DFT results

4H-silicon carbide, S–C complex (S_{C}–Cᵢ), 4H polytype, charge +1, C1 symmetry, local vibrational mode: the 2nd highest of 2 found about its light atoms, mainly a stretch of Si-C by DFT (r2SCAN) (remark: may lie within the host's longitudinal optical band) → proportion of the vibrational mode's kinetic energy localised on the carbon of the defect 0.29, proportion of the vibrational mode's kinetic energy localised on one carbon atom 1.42 Å from the defect's carbon 0.23, mode KE fraction on one nearby C 0.12, fraction of the mode's kinetic energy on a Si atom 1.72 Å from the defect's C atom 0.12, vibration angle of the defect's C atom with respect to the c-axis 56 °
alpha-gallium nitride, Li–Sn complex (Li_{Ga}–Sn_{Ga}), charge -1, Cs symmetry, local vibrational mode: the 5th highest of 9, in a phonon gap by DFT (r2SCAN) → fraction of the mode's kinetic energy on one N atom 2.04 Å from the defect Li atom 0.40, proportion of the vibrational mode's kinetic energy localised on the lithium of the defect 0.32, mode kinetic energy fraction on N at 2.00 Å from the defect Li atom (higher value of 2 such neighbors) 0.06, kinetic energy distribution (KED) fraction for the more weakly contributing of 2 N atoms located 2.00 Å from the defect Li 0.06, vibration angle of the defect's Li atom with respect to the c-axis 36 °
wurtzite zinc oxide, Al–Mg complex (Al_{Zn}–Mg_{Zn}), charge +1, Cs symmetry, local vibrational mode: the 4th highest of 9, mostly of atoms other than the defect's Al and Mg by DFT (r2SCAN) → KE(O)/KE(mode) for O at 1.79 Å from defect Al (maximum over 4 such atoms) 0.25, fractional contribution to the mode's kinetic energy from the 2nd largest contributor of 4 oxygen atoms 1.79 Å from the defect's aluminum 0.25, proportion of the vibrational mode's kinetic energy carried by an O neighbour 1.79 Å away from the Al of the defect (3rd greatest share of 4 such neighbours) 0.23, proportion of the mode's vibrational kinetic energy localized on one O neighbor 1.79 Å from the Al of the defect (4th highest of 4 such neighbors) 0.22
HfZrO₄ (HZO) (space group Pc), C–Sr complex (C_{O}–Sr_{Hf}), polar orthorhombic phase, Hf and Zr in alternate (001) planes, charge 0, at a 3-fold site of O, C1 symmetry, local vibrational mode: the only one by DFT (r2SCAN) (remark: the structure may be metastable in r2SCAN) → proportion of the vibrational mode's kinetic energy localised on the carbon of the defect 0.80, mode kinetic energy fraction on O at 1.50 Å from the defect C atom (higher value of 2 such neighbors) 0.08, kinetic energy distribution (KED) fraction for the more weakly contributing of 2 O atoms located 1.50 Å from the defect C 0.07
bixbyite yttria, Ca–N complex (Ca_{Y}–N_{O}), charge +2, C1 symmetry, local vibrational mode: the only one, mainly a stretch of O-N by DFT (r2SCAN) → proportion of the vibrational mode's kinetic energy localised on the nitrogen of the defect 0.54, fraction of the mode's kinetic energy on one O atom 1.27 Å from the defect N atom 0.46, tilt of the defect N atom's oscillation direction away from ⟨110⟩ 6 °